DFT results

## tetragonal RaCdSbF (space group P4/nmm), neutral vacancy on the fluorine sublattice, 32-site supercell
r2SCAN results
average outward relaxation of the first-neighbor shell around the defect: 0.124 Å
largest host-atom relaxation distance: 0.127 Å

## hexagonal Zr5Pb3P (space group P6_3/mcm), neutral vacancy on the lead sublattice, 36-site supercell
r2SCAN results
average outward relaxation of the first-neighbor shell around the defect: -0.035 Å
largest host-atom relaxation distance: 0.096 Å

## Ba3Sc2TaO9 (space group P-3m1), neutral Sc vacancy, 30-atom cell
r2SCAN results
average outward relaxation of the first-neighbor shell around the defect: 0.126 Å
largest host-atom relaxation distance: 0.211 Å

## HgTeSe2 (space group C2/m), neutral Hg-on-Te antisite, 36-atom cell
r2SCAN+D3(BJ) results
average outward relaxation of the first-neighbor shell around the defect: -0.039 Å
largest host-atom relaxation distance: 0.050 Å

## rhombohedral Y8C3NS4 (space group R-3m), neutral vacancy on the carbon sublattice, 32-site supercell
r2SCAN results
average outward relaxation of the first-neighbor shell around the defect: 0.101 Å
largest host-atom relaxation distance: 0.108 Å

## monoclinic TiMo3S7Se (space group Pm), neutral vacancy on the sulfur sublattice (site 3 of 7), 24-site supercell
r2SCAN+D3(BJ) results
average outward relaxation of the first-neighbor shell around the defect: 0.135 Å
largest host-atom relaxation distance: 0.430 Å

## triclinic NbW2S4Te2 (space group P1), neutral vacancy on the tellurium sublattice (site 2 of 2), 36-site supercell
r2SCAN+rVV10 results
average outward relaxation of the first-neighbor shell around the defect: -0.117 Å
largest host-atom relaxation distance: 0.251 Å

## triclinic Y2Ta2C3 (space group P-1), neutral antisite yttrium on the tantalum sublattice, 35-site supercell
r2SCAN results
average outward relaxation of the first-neighbor shell around the defect: 0.155 Å
largest host-atom relaxation distance: 0.203 Å

## rhombohedral Ga4BP5 (space group R3m), neutral vacancy on the boron sublattice, 40-site supercell
r2SCAN results
remark: doubtful: the result may have an error that comes from the set-up or the analysis
average outward relaxation of the first-neighbor shell around the defect: -0.451 Å

## TaWSi (space group Pnma), neutral Ta-on-Si antisite, 24-atom cell
r2SCAN results
average outward relaxation of the first-neighbor shell around the defect: 0.090 Å
largest host-atom relaxation distance: 0.128 Å

## tetragonal TaV2Mn3 (space group P4/mmm), neutral vacancy on the vanadium sublattice, 24-site supercell
r2SCAN results
remark: doubtful
average outward relaxation of the first-neighbor shell around the defect: -0.024 Å
largest host-atom relaxation distance: 0.059 Å

## rhombohedral In4NAs2Sb (space group R3m), neutral antisite antimony on the indium sublattice (next to 1 As and 3 N), 32-site supercell
r2SCAN results
average outward relaxation of the first-neighbor shell around the defect: 0.093 Å
largest host-atom relaxation distance: 0.175 Å

## tetragonal K2FeGeTe4 (space group I-42m), neutral vacancy on the iron sublattice, 32-site supercell
r2SCAN results
average outward relaxation of the first-neighbor shell around the defect: 0.444 Å
largest host-atom relaxation distance: 0.496 Å

## trigonal Ag5Pb2O6 (space group P-31m), neutral vacancy on the silver sublattice (3-fold site), 26-site supercell
r2SCAN results
average outward relaxation of the first-neighbor shell around the defect: 0.082 Å
largest host-atom relaxation distance: 0.083 Å

## monoclinic Hg7Se2Te5 (space group Cm), neutral antisite mercury on the tellurium sublattice (site 4 of 5), 42-site supercell
r2SCAN results
average outward relaxation of the first-neighbor shell around the defect: 0.047 Å
largest host-atom relaxation distance: 0.314 Å

## trigonal In2Ga2S3Te (space group P3m1), neutral antisite gallium on the tellurium sublattice, 32-site supercell
r2SCAN+D3(BJ) results
average outward relaxation of the first-neighbor shell around the defect: 0.083 Å
largest host-atom relaxation distance: 0.112 Å

## monoclinic Cd5ZnS4Se2 (space group Cm), neutral vacancy on the cadmium sublattice (site 4 of 5), 24-site supercell
r2SCAN results
average outward relaxation of the first-neighbor shell around the defect: -0.103 Å
largest host-atom relaxation distance: 0.155 Å

## monoclinic Sc3AsTe2 (space group C2/c), neutral vacancy on the scandium sublattice (site 1 of 2), 36-site supercell
r2SCAN results
average outward relaxation of the first-neighbor shell around the defect: -0.001 Å
largest host-atom relaxation distance: 0.134 Å

## epsilon-Ti2N (space group P42/mnm), neutral Ti vacancy, 24-atom cell
r2SCAN results
average outward relaxation of the first-neighbor shell around the defect: 0.028 Å
largest host-atom relaxation distance: 0.112 Å

## tetragonal YZrAs (space group I4/mmm), neutral vacancy on the zirconium sublattice, 30-site supercell
r2SCAN results
average outward relaxation of the first-neighbor shell around the defect: -0.110 Å
largest host-atom relaxation distance: 0.343 Å

## Mo4S5Se3 (space group P3m1), neutral Se-on-S antisite (site 1 of 5), 36-atom cell
r2SCAN+D3(BJ) results
remark: doubtful: the result may have an error that comes from the set-up or the analysis
average outward relaxation of the first-neighbor shell around the defect: 0.045 Å

## HfMo2N3 (space group P6322), neutral Hf-on-Mo antisite (site 2 of 2), 36-atom cell
r2SCAN results
average outward relaxation of the first-neighbor shell around the defect: -0.005 Å
largest host-atom relaxation distance: 0.074 Å

## orthorhombic Ag2PbGeS4 (space group Ama2), neutral antisite germanium on the lead sublattice, 32-site supercell
r2SCAN results
average outward relaxation of the first-neighbor shell around the defect: -0.058 Å
largest host-atom relaxation distance: 0.694 Å

## tetragonal Ba2GeBi5 (space group I4mm), neutral vacancy on the bismuth sublattice (5-fold site), 32-site supercell
r2SCAN results
average outward relaxation of the first-neighbor shell around the defect: 0.213 Å
largest host-atom relaxation distance: 0.652 Å

## tetragonal Mn3PtN (space group P-4m2), neutral antisite platinum on the manganese sublattice (site 2 of 2), 40-site supercell
r2SCAN results
average outward relaxation of the first-neighbor shell around the defect: 0.082 Å
largest host-atom relaxation distance: 0.082 Å

## triclinic WAl5 (space group P-1), neutral vacancy on the aluminum sublattice (next to 9 Al and 3 W), 36-site supercell
r2SCAN results
average outward relaxation of the first-neighbor shell around the defect: -0.037 Å
largest host-atom relaxation distance: 0.127 Å

## trigonal TaMo3S7Te (space group P3m1), neutral antisite tantalum on the molybdenum sublattice (site 3 of 3), 36-site supercell
r2SCAN+rVV10 results
average outward relaxation of the first-neighbor shell around the defect: 0.026 Å
largest host-atom relaxation distance: 0.032 Å

## NbVF6 (space group Fm-3m), neutral Nb vacancy, 32-atom cell
r2SCAN results
remark: not the ground state
average outward relaxation of the first-neighbor shell around the defect: 0.276 Å
largest host-atom relaxation distance: 0.276 Å

## trigonal SrZn2P2 (space group P-3m1), neutral vacancy on the zinc sublattice, 30-site supercell
r2SCAN results
average outward relaxation of the first-neighbor shell around the defect: 0.038 Å
largest host-atom relaxation distance: 0.148 Å

## hexagonal SrPdTe (space group P-6m2), neutral antisite palladium on the tellurium sublattice (site 1 of 2), 36-site supercell
r2SCAN results
average outward relaxation of the first-neighbor shell around the defect: -0.007 Å
largest host-atom relaxation distance: 0.096 Å

## monoclinic CsRb3Cu2As2 (space group Pm), neutral vacancy on the rubidium sublattice (next to 4 As, 2 Cs, 4 Cu and 5 Rb), 32-site supercell
r2SCAN results
average outward relaxation of the first-neighbor shell around the defect: -0.063 Å
largest host-atom relaxation distance: 0.975 Å

## ZrRhPdAu (space group Pmmm), neutral Pd vacancy, 32-atom cell
r2SCAN results
average outward relaxation of the first-neighbor shell around the defect: -0.038 Å
largest host-atom relaxation distance: 0.062 Å